Computed values

| formula | system | functional | remark | d_min(Ru_ads···H_surf), nonbonded [Å] |
|---|---|---|---|---|
| RuCp2 adsorbed on amorphous Si3N4 with 4.3 F and 4.3 NH per nm² | intact molecule, surface coverage 0.86 nm^-2 | r2SCAN+rVV10 | one small patch, and a learned potential made the glass; the surface is metastable, as it has a lower form | 2.76 |